Compound, Symmetry, Method, Result
O₃OsRb₂, P6₃/m, r2SCAN+rVV10 shifted to the HSE06 gap, index of refraction at 589 nm for light polarized perpendicular to the c-axis 1.81; real part of the refractive index for E ∥ c at 589 nm 1.72
Ga₄La₂ScZn₃, P4̄m2, DFT-r2SCAN, EFG tensor eigenvalue V_zz for La -6.93 ×10²¹ V/m²; quadrupole asymmetry parameter for lanthanum 0.91; absolute value of the nuclear quadrupole coupling constant of lanthanum 34.5 MHz; highest nuclear quadrupole resonance frequency of lanthanum 6.73 MHz; EFG tensor eigenvalue V_zz for Sc -1.80 ×10²¹ V/m²; quadrupole asymmetry parameter for scandium 0.00